{"compound": "tetragonal Fe2MnB2", "space_group": "P4/mbm", "method": "LDA", "bulk elastic modulus [GPa]": 291}
{"compound": "orthorhombic Fe2NiSn3", "space_group": "Cmmm", "method": "PET-OMat-S (machine-learned potential)", "bulk elastic modulus [GPa]": 98}
{"compound": "monoclinic Au2HgSnSSe3", "space_group": "Cm", "method": "PET-OMAD-S (machine-learned potential)", "bulk elastic modulus [GPa]": 34}
{"compound": "LuTlSe2", "space_group": "R-3m", "method": "r2SCAN", "bulk elastic modulus [GPa]": 44}
{"compound": "monoclinic Mo5Ag3", "space_group": "C2/m", "method": "EAM (force field)", "bulk elastic modulus [GPa]": 186}
{"compound": "monoclinic WV2SnS8", "space_group": "P2/m", "method": "rVV10", "bulk elastic modulus [GPa]": 42}
{"compound": "tetragonal Mn2IrRu2PtAl2", "space_group": "P-4m2", "system": "using the Mn2IrCo2PtAl2 cell parameters", "method": "r2SCAN", "bulk elastic modulus [GPa]": 275}
{"compound": "hexagonal BaHSeI", "space_group": "P63mc", "method": "r2SCAN", "bulk elastic modulus [GPa]": 17}
{"compound": "tetragonal TiMn", "space_group": "P4/nmm", "method": "BEEF-vdW", "remark": "doubtful: it relaxed to a cell whose proportions differ from the given one's by over 8%", "bulk elastic modulus [GPa]": 163}
{"compound": "rhombohedral CaSiF6 (calcium silicofluoride)", "space_group": "R-3", "method": "PET-MAD-S 1.6 (machine-learned potential)", "bulk elastic modulus [GPa]": 14}
{"compound": "tetragonal Fe2MnPdNi4", "space_group": "P4/mmm", "method": "SevenNet-0 (machine-learned potential)", "bulk elastic modulus [GPa]": 142}
{"compound": "trigonal SnGe8Si3", "space_group": "P3m1", "method": "GFN1-xTB (tight binding)", "bulk elastic modulus [GPa]": 69}
{"compound": "tetragonal Fe7Pt", "space_group": "I4/mmm", "method": "PBEsol", "bulk elastic modulus [GPa]": 195}
{"compound": "tetragonal Y2Ni3MnGe4", "space_group": "P-4m2", "method": "MACE-MPA-0 (machine-learned potential)", "bulk elastic modulus [GPa]": 97}
{"compound": "rhombohedral Sc3VCo4", "space_group": "R-3m", "method": "SevenNet-0 (machine-learned potential)", "bulk elastic modulus [GPa]": 151}
{"compound": "rhombohedral Zr4MoN5", "space_group": "R-3m", "method": "MACE-MPA-0 (machine-learned potential)", "bulk elastic modulus [GPa]": 238}
{"compound": "cubic CsCrO2", "space_group": "Fd-3m", "method": "MACE-MPA-0 (machine-learned potential)", "bulk elastic modulus [GPa]": 69}
{"compound": "tetragonal Ni3Pd", "space_group": "I4/mmm", "method": "EAM (force field)", "bulk elastic modulus [GPa]": 157}
{"compound": "tetragonal Hf2TiGe2", "space_group": "P4/mbm", "method": "PBEsol", "bulk elastic modulus [GPa]": 146}
{"compound": "hexagonal Ti5Ge3O", "space_group": "P63/mcm", "method": "MACE-MPA-0 (machine-learned potential)", "bulk elastic modulus [GPa]": 167}
{"compound": "tetragonal Co4PtCu4", "space_group": "I4/mmm", "method": "MACE-MPA-0 (machine-learned potential)", "bulk elastic modulus [GPa]": 163}
{"compound": "hexagonal Hf2OsAl3", "space_group": "P63/mmc", "method": "MACE-MPA-0 (machine-learned potential)", "bulk elastic modulus [GPa]": 169}
{"compound": "cubic Ti6RuPd", "space_group": "Pm-3", "method": "MACE-MPA-0 (machine-learned potential)", "remark": "doubtful: the cell is unstable against strain in DFT", "bulk elastic modulus [GPa]": 140}
{"compound": "trigonal MgTiCl6", "space_group": "P-3", "method": "PET-OMAD-S (machine-learned potential)", "bulk elastic modulus [GPa]": 8}
{"compound": "tetragonal Y2Co5Sb2", "space_group": "P4/mmm", "method": "r2SCAN", "remark": "doubtful", "bulk elastic modulus [GPa]": 83}
{"compound": "tetragonal MgCdZn2Se4", "space_group": "I-42m", "method": "r2SCAN", "bulk elastic modulus [GPa]": 58}
{"compound": "rhombohedral Mn2Sb3", "space_group": "R-3c", "method": "PET-OMat-S (machine-learned potential)", "bulk elastic modulus [GPa]": 51}
{"compound": "LaRh3B", "space_group": "Pm-3m", "method": "CHGNet 0.3.0 (machine-learned potential)", "bulk elastic modulus [GPa]": 154}
{"compound": "alpha-wolfram", "method": "r2SCAN", "bulk elastic modulus [GPa]": 320, "experimental value": "bulk modulus = 323.2 GPa (300 K)"}
{"compound": "tetragonal Ti3Cu2Al", "space_group": "P4/mmm", "method": "r2SCAN", "bulk elastic modulus [GPa]": 132}
{"compound": "orthorhombic ScPd2Ga", "space_group": "Cmcm", "method": "MACE-MPA-0 (machine-learned potential)", "bulk elastic modulus [GPa]": 104}
{"compound": "HfGeSe4", "space_group": "I41/a", "method": "SevenNet-l3i5 (machine-learned potential)", "bulk elastic modulus [GPa]": 71}